[HSE] rhombohedral BaBiO3 in R-3, Au substituting for Bi (site 2 of 2), 1 in 6: computed electronic gap between occupied and empty levels = 0.866 eV
[LC-ωPBE] NaLiSn2Br6 in R3, No. 146, neutral Na_Sn (site 1 of 2), 30-atom supercell: computed electronic gap between occupied and empty levels = 4.127 eV, maximum site-projected spin moment = 0.274 Bohr magnetons
[DFT-LDA] Cd4HgSeTe4 in Cm, No. 8: computed electronic gap between occupied and empty levels = 0.063 eV
[MS0] wurtzite InN: computed electronic gap between occupied and empty levels = 0.000 eV
[HSE] Cu4Hg2Sn2Te7I in Cm, No. 8, two widely spaced dopants: computed electronic gap between occupied and empty levels = 0.067 eV
[r²SCAN] Sn4GeS4Se in Cm, neutral Ge interstitial, 30-atom cell: computed electronic gap between occupied and empty levels = 0.000 eV
[BLYP+D3(BJ)] In5Ga3Te4Se4 in P3m1, P substituting for Se (site 2 of 4), 1 in 12: computed electronic gap between occupied and empty levels = 0.000 eV
[r²SCAN] ordered InP0.375Sb0.625 in R3m, No. 160, neutral v_P (site 3 of 3), 48-atom supercell: computed electronic gap between occupied and empty levels = 0.000 eV
[M08-HX] Al2TeSe4 in I4/m, No. 87, P_Se, sublattice concentration 1/16: computed electronic gap between occupied and empty levels = 2.674 eV, total spin magnetic moment of the cell = 1 Bohr magnetons, maximum site-projected spin moment = 0.600 Bohr magnetons
[DFT-LDA] Ge6STe5 in P1, P substituting for Te (site 4 of 5), 1 in 10: computed electronic gap between occupied and empty levels = 0.000 eV
[HSE] Co8Ge3Si5 in R3, Ir substituting for Co (site 3 of 4), 1 in 16: computed electronic gap between occupied and empty levels = 0.000 eV
[HISS] Mg3V2O8 in Cmce, No. 64, W_V, sublattice concentration 1/4: computed electronic gap between occupied and empty levels = 3.489 eV, total spin magnetic moment of the cell = 1 Bohr magnetons, maximum site-projected spin moment = 0.792 Bohr magnetons